Calculations on Nb₂BaNa₂O₇ (No. 44) with DFT (r2SCAN) yield an electron band mass of 1.20 m_0.
Calculations on CsAuI2Br (I4/mmm) with r2SCAN+rVV10 yield an electron band mass of 0.19 m_0.
Calculations on C₈H₁₂N₂O₃ (No. 4) with r2SCAN+rVV10 yield an electron band mass of 5.00 m_0.
With r2SCAN+rVV10, we obtain for CdTe (Pbca) an electron band mass of 0.13 m_0. When CdTe (F-43m) is measured, the electron mass is 0.095 m_e.
With DFT (r2SCAN), we obtain for CsTl₃Se₂O₆ (No. 147) an electron band mass of 1.40 m_0.
Calculations on Tl2SrTe2 (R-3m) with r2SCAN+rVV10 yield an electron band mass of 0.34 m_0.
With DFT (r2SCAN), we obtain for Cu₂VO₅H (No. 19) an electron band mass of 23.00 m_0.
Calculations on VSiO(PO4)2 (P4/ncc) with r2SCAN+U yield an electron band mass of 6.20 m_0.
With r2SCAN+rVV10, we obtain for AgAlP2S6 (C2) an electron band mass of 0.45 m_0.
With DFT (r2SCAN), we obtain for KBaScF6 (P-31c) an electron band mass of 0.73 m_0.
With r2SCAN+rVV10, we obtain for Tl₂NaKCl₄ (No. 10) an electron band mass of 0.72 m_0.
Calculations on Ra2TeS (R-3m) with r2SCAN+rVV10 yield an electron band mass of 0.43 m_0.